{"formula": "ordered Mg₀.₅Zn₀.₅S₀.₅Se₀.₂₅Te₀.₂₅", "sg": "Pm", "case": "2/2 SL", "xc": "HSE06", "Zn–neighbour distance averaged over the 4 closest atoms [Å]": 2.473, "Mg–neighbour distance averaged over the 4 closest atoms [Å]": 2.558}
{"formula": "MgZnSi", "sg": "Pmmn", "case": "2/2 SL", "xc": "PBEsol", "Zn–neighbour distance averaged over the 4 closest atoms [Å]": 2.571}
{"formula": "Mg₂Zn₄S₄TeSe", "sg": "Cm", "xc": "r²SCAN", "Zn–neighbour distance averaged over the 4 closest atoms [Å]": 2.426}